r2SCAN+rVV10 run on CaTe (P6₃/mmc) finished: density of states effective mass for electrons = 1.2 m0, conduction band effective density of states N_c at room temperature = 3.2e+19 cm⁻³, E_CB2 − E_CB1 = 1.19 eV, effective mass of a hole (m*_h) = 0.51 m0, hole density-of-states effective mass = 0.80 m0, hole effective density of states (Nv) at room temperature = 1.8e+19 cm⁻³